Computed values

At the MS2 level, SiSn (P-6m2, No. 187) (ε_biax = +0.75% in the (0001) plane) shows a mean atomic volume of 27.3 Å³/atom.